Calculated properties

[HSE06, without spin-orbit coupling] DySiO (space group R-3m) (remark: 4f levels left out): calculated bandgap of the photodiode absorber = 1.16 eV
[G0W0@r2SCAN, with r2SCAN's spin-orbit correction] ilmenite-type magnesium metastannate (space group R-3, No. 148), wavelength: 213, thickness: 1200, diameter: 40, bias: 3, gap: G0W0, bands: semilocal: calculated bandgap of the photodiode absorber = 5.33 eV
[HSE06, with r2SCAN's spin-orbit correction] spinel cadmium aluminate (space group Fd-3m, No. 227): calculated bandgap of the photodiode absorber = 4.48 eV
[HSE06, with r2SCAN's spin-orbit correction] Sr3Al2N4 (space group Pnna, No. 52): calculated bandgap of the photodiode absorber = 3.01 eV
[HSE06, with r2SCAN's spin-orbit correction] Ba6BiP3 (space group Pmn21), wavelength: 355, thickness: 2000, diameter: 50, bias: 3, gap: HSE06, bands: hse06: calculated bandgap of the photodiode absorber = 1.26 eV
[HSE06, with r2SCAN's spin-orbit correction] AgCd2BO4 (space group I-42m, No. 121), wavelength: 355, thickness: 2000, diameter: 50, bias: 3, gap: HSE06, bands: semilocal, electron mobility: 174 (remark: with an input set by hand): calculated bandgap of the photodiode absorber = 1.38 eV
[HSE06, without spin-orbit coupling] Zn2AlO2N (space group Cmc21, No. 36): calculated bandgap of the photodiode absorber = 3.31 eV
[HSE06, without spin-orbit coupling] CuTiPS5 (space group P-1, No. 2): calculated bandgap of the photodiode absorber = 1.43 eV
[HSE06, with r2SCAN's spin-orbit correction] TlBiP2Se6 (space group P21/c, No. 14), wavelength: 355, thickness: 2000, diameter: 50, bias: 3, gap: HSE06, bands: semilocal: calculated bandgap of the photodiode absorber = 1.44 eV
[HSE06, without spin-orbit coupling] wollastonite (calcium metasilicate) (space group P-1, No. 2): calculated bandgap of the photodiode absorber = 6.66 eV
[HSE06, with r2SCAN's spin-orbit correction] SrSiO3 (space group P-1): calculated bandgap of the photodiode absorber = 6.39 eV
[HSE06, with r2SCAN's spin-orbit correction] Ba3Sr3Sb2N2 (space group P63/mmc): calculated bandgap of the photodiode absorber = 1.29 eV